Computed values

1. Sr6Te5Se in C2/m: PET-OMAD-S (machine-learned potential) cell volume per atom 34.9 A^3/atom
2. PdNiGe in P4/nmm: MS-PBEl cell volume per atom 13.3 A^3/atom
3. Ge3TiO8 in P2/m: DFT-LDA cell volume per atom 9.5 A^3/atom
4. SnSi2 in I-4m2, at 2 GPa: DFT-LDA cell volume per atom 23.6 A^3/atom
5. Nb5Ru in P4/mmm: OFR2 cell volume per atom 16.9 A^3/atom
6. BaPdGa in P-6m2: DFT (PBEsol) cell volume per atom 26.0 A^3/atom
7. Al5P2As2Bi in R3m: r2SCAN+D3(BJ)-ATM cell volume per atom 23.2 A^3/atom
8. AlAuOSe in Cmme: DFT (PBEsol) cell volume per atom 15.7 A^3/atom